Calculated properties

Task: estimate the DFT-HSE06 result for Re$_{Al}$ in monoclinic YAl$_{3}$N$_{4}$ (yttrium aluminum nitride) (space group Cm, #8) (ordered alloy, Wyckoff position 2a, coordinated by 4 N at an average distance of 1.96 Å, chemical potentials referenced to the elemental phases) (remark: a hybrid suits this metal reservoir poorly; not checked against measurements).
Answer: energy of formation for net charge 0 with the electron chemical potential at the VBM 5.36 eV, energy of formation for net charge -1 with the electron chemical potential at the VBM 8.14 eV and energy of formation for net charge -2 with the electron chemical potential at the VBM 11.70 eV

Q: What does PBEsol on rescaled r²SCAN geometries give for the N-P pair (interstitial N and P on Ru's site) in Ru (space group P63/mmc) (96-site supercell) (remark: not checked against measurements; the interaction reaches far, so further shells and periodic images may matter; only an order of magnitude, with no vibrational entropy)?
A: The base-10 logarithm of the mass-action constant for pair formation at 100 °C (dilute solution, concentrations per host atom) is 14.2 and the base-10 logarithm of the mass-action constant for pair formation at 400 °C (dilute solution, concentrations per host atom) is 8.0.

Task: estimate the TASK on r²SCAN geometries result for InN (P63mc) with Sn on 6.25% of the In sites (2.0×10²¹ cm⁻³) (periodic array of neutral dopants, at the undoped r2SCAN lattice, no spin-orbit coupling) (remark: not checked against measurements).
Answer: computed intrinsic band gap of the host material 0.585 eV

Task: estimate the rev-vdW-DF2 result for SiHCl$_{3}$ adsorbed on CsCl-type RuSi(110), Ru/Si termination, Cl precoverage 7.2 nm⁻² (periodic surface cell of 0.97 square nanometres).
Answer: maximum Cl–Si bond distance in the adsorbate 2.05 Å and silicon–hydrogen bond length in the adsorbate 1.48 Å

Q: What does RPBE-D3//r²SCAN+rVV10 give for atomic N adsorbed on a free monolayer of MoSe2 (coverage 0.66 per nm², reacted: SeN (with Se from the surface, on Mo)) (remark: not checked against measurements; other products may be lower)?
A: The reactive adsorption energy from the gas (negative if exothermic) is -2.99 eV.

Q: What does r²SCAN+rVV10//rev-vdW-DF2 give for Al(N(CH3)2)2(CH3) adsorbed on Al-terminated D023-ZrAl3(110) (remark: the same calculation in rev-vdW-DF2 missed its lab check on binding energies)?
A: The Gibbs adsorption energy within the harmonic approximation at 200 °C and 10 Pa is -1.37 eV, the Gibbs adsorption energy within the harmonic approximation at 300 °C and 10 Pa is -1.04 eV and the Gibbs adsorption energy within the harmonic approximation at 400 °C and 10 Pa is -0.72 eV.

Task: estimate the rev-vdW-DF2 result for SiCl$_{4}$ on CH$_{3}$O-covered, Si-terminated TaSi$_{2}$(10$\bar{1}$2) (CH$_{3}$O coverage 6.5 nm⁻²) (periodic surface cell of 1.53 square nanometres).
Answer: maximum Cl–Si bond distance in the adsorbate 2.04 Å

Task: estimate the ωB97M-V//ωB97X-D3(BJ) result for the product complex of the gas-phase ligand exchange Ru(CH3)F4 + Al(CH3)3 → Ru(CH3)2F3 + Al(CH3)2F (quartet) (remark: not checked against measurements).
Answer: relative enthalpy at 298 K (vs. separated reactants) -279.8 kJ/mol

Task: estimate the r²SCAN molecular dynamics result for the recoil ejection of HfF4 from the surface of amorphous HfO2 with 6.7 OH per nm², then modified (OH replaced by F: 6.7 per nm²) (kick along the outward normal to the group HfF4 as a whole with ligands that it shared with its neighbours, which has 2 Hf-O and 3 F-Hf bonds to the surface and whose Hf lies 1.90 Å below the highest atom, 1.19 nm² cell at 0 K) (remark: not checked against measurements; may be off, as the trajectory didn't conserve energy well; a learned potential made the glass; the threshold for a recoil of one of its atoms alone could be quite different).
Answer: recoil energy threshold 11.5 eV and minimum recoil energy for ejection over the removal energy at frozen geometry 0.89

Q: What does HSE06 (relaxed in HSE06) give for interstitial hydrogen in amorphous SnO$_{2}$ (remark: a learned potential made the glass; the activation energy is too high, to judge by measurements on In-Ga-Zn oxides)?
A: The standard deviation over samples of the barrier to long-range migration out of the deepest site, charge state +1 is 0.19 eV.

Task: estimate the r²SCAN+rVV10 result for a free-standing (0001) film of 4 cation layers cut from hexagonal (P-3m1) La$_{2}$O$_{3}$ (Miller indices referred to a 3.9 × 3.9 × 6.1 Å cell, 2×2 surface cell, 3 HCl adsorbed per 53 Å² cell on each surface) (remark: not checked against measurements; the film left that phase as it relaxed, and what it became depends on the search; the phase may yet survive in DFT).
Answer: excess stress per surface in the direction of the 7.86 Å cell edge (positive values tensile) -2.00 N/m, half the slab's total excess 2D stress perpendicular to the 7.86 Å lattice vector (tensile positive) -1.71 N/m and abs. excess shear stress (per face, along the 7.86 Å cell axis) 0.53 N/m

Task: estimate the r²SCAN+rVV10//rev-vdW-DF2 result for the reaction Pt(CH3)2(CO)2* → Pt(CH2)(CH3)(CO)2* + H* on Pt(111) (remark: this method puts whole depositions too far uphill; a bond is so stretched that an adsorbate may be little more than its pieces; a ligand is bound by another atom than usual).
Answer: ΔE of reaction with adsorbates at infinite separation -0.58 eV